Within rev-vdW-DF2, Ni(CH2CHCH2)2* → Ni(CH2CHCH2)* + CH2CHCH2* on Si-terminated NiSi2(111) with 15.6 preadsorbed Si atoms/nm² (1.15 nm² cell) is found to have a stretched Ni-C bond length in the TS geometry (bond breaking) of 2.71 angstrom, a modulus of the imaginary harmonic frequency of the transition structure on a rigid slab of 50 cm^-1, a Bader charge on the adsorbate in the transition state (net) of -1.46 e and a zero-point energy contribution to the forward activation barrier of -0.02 eV.